Calculated properties

[r²SCAN+rVV10 on rev-vdW-DF2 geometries] adsorbate-free wurtzite-structure ZnO(10-10), ordered monolayer of the phosphonic acid C11H25O3P (R-PO(OH)2 → RPO3H* + H*, R = undecyl, H* on a surface anion), Γ = 2.39 molecules nm⁻², 2/cell (remark: this kind of calculation missed its lab check; such changes were mostly too negative; protons moved, so the layer isn't quite the equation's product): change in work function on coating (the step in the vacuum level, with no band bending) = -0.06 eV
[rev-vdW-DF2] bare Al(111), ordered monolayer of the alcohol C12H26O (R-OH → RO* + ½ H2, R = dodecyl), 3.63 molecules per nm², 1 per cell (remark: this kind of calculation missed its lab check; such changes were mostly too negative; a thicker slab binds a little more weakly): change in work function on coating = -1.38 eV